## monoclinic HfO2, C–C defect pair (C_O–C_O), charge -1, spin 1/2, on the O site with 4 Hf at a mean 2.20 Å and the O site with 3 Hf at a mean 2.08 Å, about C1 symmetry, nucleus: Hf with 6 O at 2.02 to 2.51 Å and 1 C at 2.23 Å, 2.23 Å from the atom with the most spin
PBEsol on HSE06 geometries results
remark: hardly checked against measurements for such a metal; the orbital term is left out, and may be large; the isotropic part lacks core polarization
¹⁷⁷Hf Fermi contact hyperfine interaction: -19.6 MHz
¹⁷⁷Hf anisotropic hyperfine parameter b (A∥ = a + 2b): 2.86 MHz